Simulation summary

GaMgLiO3 (Cmc21, orthorhombic), atoms: as cut | G₀W₀@r2SCAN | theoretical band gap by G0W0 5.75 eV
Sn8Ga7Ti20 (Pmma, orthorhombic), interstitial nitrogen atom | r²SCAN | binding energy of one added N atom 4.04 eV | volume that one added N atom takes up -1.0 Å³ | change of the cell's net moment with one N atom added 0.11 μB
Rh2Ge3O9 (C2/c, monoclinic) | HSE | theoretical band gap 2.95 eV
Ta16Ca8O31 (Pm, monoclinic) | r²SCAN | density 8.83 g/cm³ | energy above competing phases 63 meV/atom | cohesive energy 7.04 eV/atom
IrCo (Pmma, orthorhombic) | r²SCAN | density 16.50 g/cm³ | energy above competing phases 39 meV/atom | cohesive energy 5.89 eV/atom | states at Fermi level 0.94 per eV per atom
Ag5Pb3Zn8InAs12O48 (C2, monoclinic) | r²SCAN | theoretical band gap 0.34 eV
La2GaN3 (C2/c) | r²SCAN | magnetic moment 0.00 μB per atom
TeSeO4 (P21), (001) surface | r2SCAN+rVV10 | surface energy 0.47 J/m²